Q: What does r2SCAN+D3(BJ) give for C6H6In2F2O4 (space group P-1) (at 2 GPa)?
A: The electron band mass is 0.91 m0.